Simulation summary

[rev-vdW-DF2//r2SCAN+rVV10] XeF2 on clean Cu2O(111), coverage 0.81 per nm², reacted: split into Xe (on Cu) and 2 × F (on Cu), 2 Xe-F bonds opened (remark: not checked against measurements; the gap nearly closes, so it's sensitive to the cell and method; distant slab atoms move, so it may depend on the cell's size; the surface is metastable, as it has a lower form): reactive adsorption energy from the gas (negative if exothermic) = -4.61 eV
[DFT-r2SCAN] amorphous In-Ga-Zn-O (In:Ga:Zn = 1:1:4), Zn atom (bonded to 4 O; 3.05 Å from the defect) at an O vacancy holding one H (charge +1; as H on metal; the missing O was bonded to 1 In and 2 Zn; nearest metals Zn at 1.8 Å, In at 2.0 Å, Zn at 3.0 Å, Zn at 3.1 Å and Ga at 3.1 Å) (remark: not checked against measurements; a learned potential made the glass; without the cell's charged background, about 0.2 eV higher per unit of positive charge; with the core hole its sign may differ): initial-state Zn 1s binding-energy shift (relative to its element's mean in the defect-free film) = 0.16 eV, initial-state Zn 1s binding-energy shift (relative to the same atom without the defect) = 0.31 eV
[DFT (LDA)] Sr-doped polar orthorhombic ZrO2 (Pca2₁) with Sr on 3.12% of cation sites and charge-compensating vacancies on 1.56% of O sites, all stresses relaxed to zero, one SQS model Zr31SrO63, homogeneous (not domain-wall) switching with polar and spacer layers swapped (remark: not checked against measurements): switching barrier = 41.0 meV per formula unit, energy of the reversed state relative to the start, with the dopants left in place = 22.6 meV per formula unit, spontaneous polarization (half the charge switched along c) = 51.2 μC/cm²
[DFT-r2SCAN] amorphous In-Ga-Zn oxide (In:Ga:Zn = 1:1:2), Ga atom (bonded to 4 O; 3.60 Å from the defect) at an O vacancy holding one H (charge +1; as H on metal; the missing O was bonded to 1 In, 1 Ga and 2 Zn; nearest metals Zn at 1.9 Å, Zn at 1.9 Å, In at 2.3 Å, Ga at 2.9 Å and Ga at 3.6 Å) (remark: not checked against measurements; a learned potential made the glass; without the cell's charged background, about 0.2 eV higher per unit of positive charge; with the core hole its sign may differ): initial-state Ga 1s binding-energy shift (relative to its element's mean in the defect-free film) = -0.17 eV, initial-state Ga 1s binding-energy shift (relative to the same atom without the defect) = -0.07 eV
[r2SCAN+rVV10] bare Mo(110) surface, MoO2Cl2 adsorbed on a full inhibitor layer of 3-hexyne (bound by hexyne → C6H9* + ½ H2; 3.3 per nm²), 1.54 nm² of surface per supercell (remark: not checked against measurements; the adsorbed precursor is ionized, so this holds only at about one per cell): molecular adsorption energy (negative if bound) = -0.68 eV
[r2SCAN+rVV10//rev-vdW-DF2] Mo(C6H6)(a) → Mo(a) + C6H6(a) on the (112) face of tetragonal MoSi2 terminated by Si (remark: the same calculation in rev-vdW-DF2 missed its lab check; only an estimate, as no saddle converged): activation barrier from the adsorbed reactant = 2.29 eV
[scalar-relativistic r2SCAN] an isolated pair of neutral Al and Sb atoms, lowest electronic state found, the interaction energy over the bare nuclei's repulsion (remark: not checked against measurements; the basis may hold a barely bound electron too tightly): screening function (0.4 Å apart) = 0.0985
[DD-RSH-CAM] YAG garnet, W at the Al position, Wyckoff 16a site, 6-fold coordinated by O, mean neighbour distance 1.92 Å: emission width at 300 K (hole capture at charge +1) = 0.78 eV
[harmonic transition-state theory on rev-vdW-DF2] the reaction CH2CO* → CH2C* + O* on Pt(111) (remark: this method missed its lab check on barriers): log10 of the forward rate constant in s⁻¹ (200 °C) = -10.7, log10 of the forward rate constant in s⁻¹ (300 °C) = -6.7, log10 of the forward rate constant in s⁻¹ (400 °C) = -3.9, log10 of the backward rate constant in s⁻¹ (300 °C, per site at unit coverages) = -0.2, log10 of the reaction probability per collision from the gas (300 °C) = -8.4
[ωB97M-V//ωB97X-D3(BJ)] TaCl4⁻ formation by electron attachment to gas-phase TaHCl4 with loss of a neutral hydrogen atom (remark: not checked against measurements; a ground state's spin is unsure): thermochemical threshold energy at 0 K = 0.47 eV
[r2SCAN+rVV10] freestanding Hf0.5Zr0.5O2 membrane with (010) faces and 8 cation layers, derived from the antipolar orthorhombic Pbca polymorph, indexed with a = 10.0 Å, b = 5.2 Å, c = 5.1 Å, alternating Hf/Zr layers, no adsorbates (remark: not checked against measurements): mean bond length in cation layer 1 (counted from the face with the higher vacuum level) = 2.050 Å, mean bond length in cation layer 2 (counted from the face with the higher vacuum level) = 2.134 Å, mean bond length in cation layer 3 (counted from the face with the higher vacuum level) = 2.140 Å, mean bond length in cation layer 4 (counted from the face with the higher vacuum level) = 2.141 Å, mean bond length in cation layer 5 (counted from the face with the higher vacuum level) = 2.141 Å, mean bond length in cation layer 6 (counted from the face with the higher vacuum level) = 2.141 Å
[optB88-vdW//rev-vdW-DF2] Me-amd/Al3Sc(111) (Al/Sc-terminated), 2.03 nm² cell, Me-amd: N,N'-dimethylacetamidinate (remark: not checked against measurements): mean formation energy per adsorbate (3.4 per nm², against CH4(g), NH3(g) and H2(g)) = 2.89 eV, mean formation energy per adsorbate (3.9 per nm², against CH4(g), NH3(g) and H2(g)) = 3.24 eV
[PBEsol ΔSCF on r2SCAN+rVV10 geometries] Ir(111)-(2×2) with 0.25 ML of O in fcc sites, Si atom (bonded to 3 N and H) of intact adsorbed SiH(NMe2)3, 0.98 nm⁻² coverage (remark: not checked against measurements; at best metastable, as a reacted form is lower): core-level Si 2p3/2 binding-energy shift (relative to Si bonded to H and 3 N in gaseous SiH(NMe2)3, after adding the adsorbate-free surface's work function) = 0.53 eV
[DFT-r2SCAN] InGaZnO4 (amorphous), Ga atom (bonded to 4 O; 2.71 Å from the defect) at interstitial H (charge -1; as a hydroxyl; nearest metals Ga at 2.5 Å, Ga at 2.7 Å, In at 2.8 Å, Ga at 3.2 Å and Zn at 3.2 Å) (remark: not checked against measurements; a learned potential made the glass; it may ionize in a larger cell; metals trap two of the electrons, and in HSE06 such forms are almost never as stable as charge +1; includes a lasting rearrangement of the glass; without the cell's charged background, about 0.2 eV higher per unit of positive charge; with the core hole its sign may differ): initial-state Ga 1s binding-energy shift (relative to its element's mean in the defect-free film) = 0.28 eV, initial-state Ga 1s binding-energy shift (relative to the same atom without the defect) = 0.17 eV
[DFT-r2SCAN] monoclinic zirconia, Ir at the Zr position, minimum-energy configuration at every charge state (remark: the spin is unsure; the supercell may bias an open shell's anisotropy; not checked against measurements): lowest principal value of the elastic dipole (positive if it expands the crystal) (charge +1, Fermi level at the valence band top) = -10.6 eV, middle principal value of the elastic dipole (positive if it expands the crystal) (charge +1, Fermi level at the valence band top) = -1.5 eV, highest principal value of the elastic dipole (positive if it expands the crystal) (charge +1, Fermi level at the valence band top) = 5.3 eV
[DFT-HSE06] interstitial H near the a-HfO2/a-In3GaZn2O8 interface, z = 7.0 Å into a-In3GaZn2O8 (z = 0 at interface 2), nearest bonded atoms 1 O at q = +1 and 2 In at q = -1, ε_F = ε_VBM of a-In3GaZn2O8, μ set by molecular H2 (remark: one site in one model; not checked against measurements): formation energy (charge +1) = -2.90 eV
[optB88-vdW//r2SCAN+rVV10] bare C54-TiSi2(001), HfCl4 adsorbed on a full inhibitor layer of ethanol (bound by EtOH → C2H5O* + H*; 5.1 per nm²), less one molecule per cell,, 1.57 nm² cell (remark: not checked against measurements; the slab has a lower form): molecular adsorption energy (negative if bound) = -0.71 eV
[LAK on r2SCAN geometries] amorphous gallium zinc oxide with an atomic Ga:Zn ratio of 2:1, O atom (neighbours Ga at 1.79 Å (which has 4 O), Ga at 1.85 Å (3 O), Zn at 1.95 Å (4 O); 2.83 Å from the defect) at an O vacancy holding one H (charge 0; as H on metal; the missing O was bonded to 2 Ga and 1 Zn; nearest metals Ga at 1.8 Å, Ga at 2.1 Å, Zn at 2.4 Å, Ga at 3.6 Å and Ga at 3.6 Å) (remark: not checked against measurements; a learned potential made the glass; it may ionize in a larger cell; this form is never the stable one in HSE06): isotropic ¹⁷O hyperfine coupling = -67.8 MHz, principal ¹⁷O hyperfine value (smallest in size) = -59.8 MHz, principal ¹⁷O hyperfine value (middle in size) = -60.1 MHz, principal ¹⁷O hyperfine value (largest in size) = -83.5 MHz
[CCSD(T)//ωB97X-D3(BJ)] Cl⁻ + SiCl(NH2)2⁺ ion-pair channel of gas-phase SiCl2(NH2)2 under electron impact (remark: not checked against measurements): thermochemical threshold energy at 0 K = 7.59 eV
[PBE0-D3(BJ)] gas-phase reaction AlCl2(NHMe) → AlCl2 + NHMe: Al-N distance to the leaving ligand in the reactant = 1.747 Å, total Wiberg-Mayer bond order to the leaving ligand = 0.93, relaxed force constant of the bond that breaks = 428 N/m, Bader charge on the leaving ligand in the reactant = -0.77 e, electronic dissociation energy to unrelaxed fragments = 412 kJ/mol
[transition-state theory on PBEsol with r2SCAN+rVV10's prefactor] single Mo adatom on the W_0.75Ru_0.25 top layer of W(110) (remark: not checked against measurements; the added element's arrangement is assumed): rate per path of hopping in the easiest direction (25 °C) = 2.7e-06 s⁻¹, rate per path of hopping in the easiest direction (100 °C) = 0.011 s⁻¹, rate per path of hopping in the easiest direction (250 °C) = 150 s⁻¹, rate per path of hopping in the easiest direction (400 °C) = 28000 s⁻¹
[HSE06 on r2SCAN geometries] ZnO:Sb (P63mc, [Sb] = 1.2×10²¹ cm⁻³, 2.78% of Zn sites), neutral dopant in a 3m configuration, repeated periodically, cell clamped at the dopant-free r2SCAN lattice, SO coupling ignored (remark: not checked against measurements; another form is close in energy, and other methods may prefer it): mean energy of the second-lowest Sb p level in the conduction band (above the valence band edge) = 5.55 eV, bottom of the second-lowest Sb p level in the conduction band (above the valence band edge) = 5.51 eV, top of the second-lowest Sb p level in the conduction band (above the valence band edge) = 5.56 eV, filling of the second-lowest Sb p level in the conduction band = 0.0 %, share on Sb of the second-lowest Sb p level in the conduction band = 28 %
[optB88-vdW//rev-vdW-DF2] the reaction CH3NH* → CH3N* + H* on Cu(111) (remark: the same calculation in rev-vdW-DF2 missed its lab check): activation barrier from the adsorbed reactant = 1.37 eV
[DFT-r2SCAN] Zr2CuGe4 [No. 63], axis convention c < a < b: lattice constant a = 3.795 Å, lattice constant b = 33.646 Å, lattice constant c = 3.776 Å